Within r2SCAN+rVV10, MgCp2 adsorbed on bare α-Al2O3(0001) (molecular adsorbate, areal density 0.73 nm⁻²) (remark: partly dissociated, with a bond stretched by over 18%) is found to have a deformation energy of the surface of 2.15 eV, a deformation energy of the adsorbate of 4.03 eV, an interaction energy of the deformed adsorbate and surface of -9.76 eV and a nonlocal dispersion term of the adsorption energy of -0.68 eV.

Within r2SCAN+rVV10, BCl3 on the siloxane-terminated α-quartz SiO2(0001) surface (molecular adsorbate, areal density 0.70 nm⁻²) is found to have a deformation energy of the surface of 0.00 eV, a deformation energy of the adsorbate of 0.00 eV, an interaction energy of the deformed adsorbate and surface of -0.33 eV, a nonlocal dispersion term of the adsorption energy of -0.23 eV, a zero-point energy change on adsorption of 0.01 eV and a highest harmonic wavenumber of the adsorbate of 950 cm-1.

CF4 adsorbed on Si(100)-(2×1), with one OH and one H on each dimer, and every OH on the same side of the row (coverage 0.85 per nm², intact) was studied in r2SCAN+rVV10, where its deformation energy of the surface equals 0.02 eV, its deformation energy of the adsorbate equals 0.00 eV, its interaction energy of the deformed adsorbate and surface equals -0.25 eV, its nonlocal dispersion term of the adsorption energy equals -0.16 eV, its zero-point energy change on adsorption equals 0.02 eV and its highest harmonic wavenumber of the adsorbate equals 1247 cm-1.

Within r2SCAN+rVV10, MoF6 adsorbed on hydroxylated monoclinic HfO2(-111), with 2.3 terminal OH and 2.3 bridging OH per nm² (coverage 0.76 per nm², intact) (remark: partly dissociated, with a bond stretched by over 18%) is found to have a deformation energy of the surface of 3.16 eV, a deformation energy of the adsorbate of 5.47 eV, an interaction energy of the deformed adsorbate and surface of -11.43 eV and a nonlocal dispersion term of the adsorption energy of -0.55 eV.

Within r2SCAN+rVV10, HCOOH adsorbed on bare Ir(111) (coverage 0.98 per nm², intact) is found to have a deformation energy of the surface of 0.06 eV, a deformation energy of the adsorbate of 0.14 eV, an interaction energy of the deformed adsorbate and surface of -1.09 eV, a nonlocal dispersion term of the adsorption energy of -0.28 eV, a zero-point energy change on adsorption of 0.01 eV and a highest harmonic wavenumber of the adsorbate of 3098 cm-1.